- CaInGe (P63/mmc): HSE formation energy from the elements -0.33 eV atom⁻¹
- NbRuCu2 (P4/mmm): SCAN formation energy from the elements 0.01 eV atom⁻¹
- ordered InAs0.625Sb0.375 (#160): PET-OMAD-S (machine-learned potential) formation energy from the elements -0.13 eV atom⁻¹
- Ni2In2Sb (#164): GGA-PBEsol formation energy from the elements -0.11 eV atom⁻¹
- LiAgAlGaS4 (#82): GGA-PBEsol formation energy from the elements -0.89 eV atom⁻¹
- YTa3Al8 (#160): HSE formation energy from the elements -0.29 eV atom⁻¹
- PbSnZn2Te4 (#12): GGA-PBEsol formation energy from the elements -0.22 eV atom⁻¹
- TiSnSeTe3 (#156): MS1 (remark: doubtful: it includes the strain energy of another functional's geometry) formation energy from the elements -0.30 eV atom⁻¹